Calculated properties

| formula | system | functional | result |
|---|---|---|---|
| hexagonal GaN | As replacing N neighboring P replacing N, charge +1, spin 1/2, about C1 symmetry, nucleus: Ga with 3 N at 1.92 to 1.93 Å and 1 As at 2.29 Å, 2.29 Å from the atom with the most spin, the higher in isotropic coupling's size of 2 such | hybrid DFT (HSE06) | nuclear quadrupole coupling constant (NQCC) of gallium-69 13.9 MHz; η_EFG 0.16; site spin magnetisation (Voronoi-cell integration) 0.001 electrons; s-orbital spin population in the atom's PAW sphere -0.002 electrons; p-orbital spin population in the atom's PAW sphere -0.004 electrons; d-orbital spin population in the atom's PAW sphere 0.003 electrons |
| beta-Ga2O3 | In replacing Ga neighboring Mg replacing Ga, charge +1, spin 1, on the Ga site with 6 O at a mean 2.00 Å and the Ga site with 6 O at a mean 2.00 Å, about C1 symmetry, nucleus: Ga with 6 O at 1.92 to 2.12 Å, 2.12 Å from the atom with the most spin | r2SCAN on HSE06 geometries | nuclear quadrupole coupling constant (NQCC) of gallium-69 19.7 MHz; site spin magnetisation (Voronoi-cell integration) -0.006 electrons |